Simulation summary

HSE predicts that the (V_{O} + V_{Si}) complex in zircon-type ZrSiO4 (charge -3, spin 1/2, about Cs symmetry, nucleus: Zr with 7 O at 2.00 to 2.36 Å, 3.71 Å from the atom with the most spin) (remark: not checked against measurements; the sign means little, as η is near 1) has a CQ(⁹¹Zr) of -48.2 MHz and an asymmetry parameter of the electric-field-gradient (EFG) tensor of 0.97. DD-PBE0 on HSE06 geometries gives the (Zr_{Y} + V_{O}) complex in C-type Y2O3 (charge 0, spin 1/2, on the Y site with 6 O at a mean 2.28 Å, about C1 symmetry, nucleus: Zr with 5 O at 2.08 to 2.32 Å, part of the defect and with the most spin) a CQ(⁹¹Zr) of -60.2 MHz and a net unpaired spin inside the atomic Voronoi polyhedron of 0.191 electrons. PBEsol on HSE06 geometries predicts that Mn_{Zr} in monoclinic ZrO2 (charge 0, spin 3/2, about C1 symmetry, nucleus: Zr with 7 O at 2.04 to 2.26 Å, 3.12 Å from the atom with the most spin) (remark: not checked against measurements) has a CQ(⁹¹Zr) of -19.5 MHz. PBEsol on HSE06 geometries predicts that the (F_{O} + Zr_{Hf}) complex in baddeleyite-type HfO2 (charge 0, spin 1/2, on the O site with 3 Hf at a mean 2.08 Å, about C1 symmetry, nucleus: Zr with 6 O at 2.13 to 2.27 Å and 1 F at 2.22 Å, part of the defect and with the most spin) (remark: not checked against measurements; the sign means little, as η is near 1) has a CQ(⁹¹Zr) of -35.1 MHz.